First-principles data

A nitrogen dopant on an oxygen site (NO) in IGZO [#10] (Ga and Zn ordered in rows, charge 0, spin 1/2, on the O site with 2 Ga and 2 Zn at a mean 2.03 Å, about Cs symmetry, nucleus: N with 2 Ga at 1.92 Å and 1 Zn at 1.98 Å, part of the defect and with the most spin) was studied in r2SCAN on HSE06 geometries, where its quadrupole coupling eQVzz/h of ¹⁴N equals 4.23 MHz and its net spin on the atom (in its Voronoi cell) equals 0.815 electrons.

Within r2SCAN+rVV10, the band of the bend of OH bonded to two Al (mixed with the bend of CH bonded to two C and Hf; the 2nd highest in wavenumber of 4 such; 2 modes per cell) at the reacting site after the step O-H* + Hf(MeCp)2Me(OMe) → O-Hf(MeCp)2(OMe)* + CH4 on hydroxylated α-Al2O3(0001), with 15.3 bridging OH per nm² (1.4 nm² cell) (remark: such values missed their lab check in r2SCAN+rVV10; the product may have lower forms) is found to have a harmonic wavenumber of the band's lowest mode of 892 cm-1 and a harmonic wavenumber of the band's highest mode of 899 cm-1.